DFT results

Task: estimate the r²SCAN result for Cu5Be10Co3Ga2O10 (P3m1).
Answer: ρ_calc 5.59 g/cc, formation energy with respect to competing phases 121 meV atom⁻¹, cohesive energy Ec 5.42 eV per atom and DOS at the Fermi level 0.22 per eV per atom

Q: What does r²SCAN give for rhombohedral Al₃RuO₆ (R3)?
A: The ρ_calc is 5.06 g/cc, the formation energy with respect to competing phases is 125 meV atom⁻¹ and the cohesive energy Ec is 6.04 eV per atom.

Measurements on HfP2O7 (Pa-3) find a density of 4.278 g/cm³ (X-ray).
Q: What does r2SCAN+rVV10 give for HfP2O7 (P21/c)?
A: The ρ_calc is 3.96 g/cc and the cohesive energy Ec is 6.26 eV per atom.

Task: estimate the r²SCAN result for cubic LiNiSn (F-43m).
Answer: ρ_calc 5.94 g/cc, formation energy with respect to competing phases 186 meV atom⁻¹, cohesive energy Ec 3.29 eV per atom and DOS at the Fermi level 0.54 per eV per atom

Q: What does r²SCAN give for hexagonal LaFe₃Pt₂ (P6/mmm)?
A: The ρ_calc is 11.09 g/cc, the formation energy with respect to competing phases is 184 meV atom⁻¹, the cohesive energy Ec is 5.29 eV per atom and the DOS at the Fermi level is 0.92 per eV per atom.

Task: estimate the r²SCAN result for KBiTe2 (R-3m).
Answer: ρ_calc 5.61 g/cc, formation energy with respect to competing phases -54 meV atom⁻¹ and cohesive energy Ec 2.65 eV per atom

Task: estimate the r²SCAN result for monoclinic Ca₂Hf₃O₈ (C2/m).
Answer: ρ_calc 6.75 g/cc, formation energy with respect to competing phases 62 meV atom⁻¹ and cohesive energy Ec 7.16 eV per atom

Q: What does rev-vdW-DF2 give for hexagonal Te₂Se (P6₃mc)?
A: The ρ_calc is 6.17 g/cc and the formation energy with respect to competing phases is 45 meV atom⁻¹.

Task: estimate the r2SCAN+rVV10 result for orthorhombic FrPrF₄ (Pnma).
Answer: ρ_calc 6.79 g/cc and formation energy with respect to competing phases -9 meV atom⁻¹

Task: estimate the r²SCAN result for orthorhombic W₃Ga (Pmma).
Answer: ρ_calc 16.69 g/cc, cohesive energy Ec 6.49 eV per atom and DOS at the Fermi level 0.684 per eV per atom

Measurements on VF2 (P42/mnm) find a density of 3.96 g/cm³ (293 K).
Task: estimate the r2SCAN+U+rVV10 result for trigonal VF₂ (P-3m1).
Answer: ρ_calc 4.04 g/cc and formation energy with respect to competing phases 104 meV atom⁻¹

Task: estimate the GGA-PBEsol result for U2Ni9Al (Immm).
Answer: ρ_calc 10.99 g/cc, formation energy with respect to competing phases 51 meV atom⁻¹ and DOS at the Fermi level 1.19 per eV per atom

Q: What does r2SCAN+rVV10 give for Mo7Se20 (P3)?
A: The ρ_calc is 5.43 g/cc, the formation energy with respect to competing phases is 43 meV atom⁻¹ and the cohesive energy Ec is 4.08 eV per atom.

As measured, TeO3 (R-3c) has a density of 5.07 g/cm³.
Task: estimate the r²SCAN result for tetragonal TeO₃ (P4₂/nmc).
Answer: ρ_calc 6.12 g/cc, formation energy with respect to competing phases 31 meV atom⁻¹ and cohesive energy Ec 3.60 eV per atom

Q: What does r²SCAN give for Y3BiS6 (Ia-3)?
A: The ρ_calc is 4.23 g/cc, the formation energy with respect to competing phases is 13 meV atom⁻¹ and the cohesive energy Ec is 5.14 eV per atom.

Task: estimate the r2SCAN+rVV10 result for hexagonal Ba₃La₅Ga₁₂ (P-6m2).
Answer: ρ_calc 5.76 g/cc, formation energy with respect to competing phases 14 meV atom⁻¹, cohesive energy Ec 3.92 eV per atom and DOS at the Fermi level 0.55 per eV per atom

Q: What does r2SCAN+U give for VSbO5 (P212121)?
A: The ρ_calc is 3.93 g/cc and the formation energy with respect to competing phases is -29 meV atom⁻¹.

Task: estimate the r2SCAN+U result for monoclinic Cr₈TiSn₇As₈O₄₈ (C2).
Answer: ρ_calc 5.97 g/cc

Q: What does r²SCAN give for Ru2AlSi (P4/mmm)?
A: The ρ_calc is 8.40 g/cc, the formation energy with respect to competing phases is -13 meV atom⁻¹, the cohesive energy Ec is 5.98 eV per atom and the DOS at the Fermi level is 0.41 per eV per atom.

Task: estimate the r²SCAN result for TiTaAl2 (Pmmn).
Answer: ρ_calc 7.23 g/cc, formation energy with respect to competing phases 92 meV atom⁻¹, cohesive energy Ec 5.27 eV per atom and DOS at the Fermi level 0.61 per eV per atom

Task: estimate the r²SCAN result for trigonal Hf₃C₂As₂ (P-3m1).
Answer: ρ_calc 10.71 g/cc, formation energy with respect to competing phases 183 meV atom⁻¹, cohesive energy Ec 6.52 eV per atom and DOS at the Fermi level 0.43 per eV per atom

Q: What does r²SCAN give for GeAs2O7 (P21/c)?
A: The ρ_calc is 3.69 g/cc, the formation energy with respect to competing phases is 54 meV atom⁻¹ and the cohesive energy Ec is 4.26 eV per atom.

Task: estimate the r2SCAN+rVV10 result for rhombohedral Sr₂IrSi (R3m).
Answer: ρ_calc 5.30 g/cc, formation energy with respect to competing phases 17 meV atom⁻¹, cohesive energy Ec 4.66 eV per atom and DOS at the Fermi level 0.81 per eV per atom

Q: What does r²SCAN give for orthorhombic Li₂Ni₂Ga₃ (Cmmm)?
A: The ρ_calc is 6.24 g/cc, the formation energy with respect to competing phases is 108 meV atom⁻¹, the cohesive energy Ec is 3.28 eV per atom and the DOS at the Fermi level is 0.25 per eV per atom.